Calculated properties

We ran binary-encounter-Bethe (BEB) theory on G0W0 levels//ωB97X-D3(BJ) on gaseous SnH2(C2H4) (name: (ethylene)dihydridotin) (remark: this method missed its lab check) and found that its peak electron-impact TICS is 11.5 Å².
When an O atom (neighbours Zn at 1.94 Å (which has 5 O), Zn at 1.95 Å (4 O), Zn at 1.98 Å (4 O), Ga at 2.24 Å (5 O)) in a-In–Ga–Zn–O with cation ratio In:Ga:Zn = 2:1:3 (pristine structure from quench run 5, 1 eV line broadening, absolute energy scale set by the measured peak of ZnO) is calculated with r2SCAN with a full core hole (remark: such values missed their lab check; a learned potential made the glass), the oxygen K-edge XAS onset (0.25 Mb cross-section threshold) is 532.10 eV, the absorption-weighted mean photon energy ⟨E⟩ at the O K edge from 528 to 548 eV is 538.59 eV, the E_peak (O K-edge XAS, peak 1 of 2) is 534.7 eV and the absorption peak position E_peak at the O K edge (peak 2 of 2) is 541.9 eV.
We ran G0W0@ωB97X-D3(BJ)//ωB97X-D3(BJ) on gaseous AlMe2(OCH2CF3) (name: dimethyl(2,2,2-trifluoroethoxo)aluminium) (remark: not checked against measurements) and found that its ionisation energy of occupied level 14, counted from the highest, degenerate levels grouped is 20.3 eV, its ionisation energy of occupied level 15, counted from the highest, degenerate levels grouped is 22.1 eV, its ionisation energy of occupied level 16, counted from the highest, degenerate levels grouped is 22.3 eV, its ionisation energy of occupied level 17, counted from the highest, degenerate levels grouped is 24.8 eV, its ionisation energy of occupied level 18, counted from the highest, degenerate levels grouped is 31.2 eV and its ionisation energy of occupied level 19, counted from the highest, degenerate levels grouped is 38.3 eV.
When the aqueous cleavage of the Hf-N bond of HfF3-NHHf(OH)3 (a cluster model of the oxidised surface of a nitride of Hf) by HCl (3 further explicit waters, etchant at 1 mol/L, its parts already together, a path on which the metal first binds the new group) is calculated with ωB97M-V/SMD//B3LYP-D4 (remark: this method missed its lab check; includes the metal's uptake of water; the metal may hold too few waters; forms with a further bridge, which can be much lower, were left out), the electronic energy of the reactant complex relative to the isolated reactants is -278.3 kJ mol⁻¹, the electronic energy of the first saddle point (Hf–Cl bond formation) measured from the separated reactants is -250.3 kJ mol⁻¹, the electronic energy of the pre-cleavage intermediate bearing a new non-water ligand on the metal, referenced to the free reactants is -304.6 kJ mol⁻¹, the ΔE(TS2, Hf–N cleavage) relative to separated reactants is -230.8 kJ mol⁻¹ and the relative electronic energy of the product complex (separated reactants set to zero) is -336.3 kJ mol⁻¹.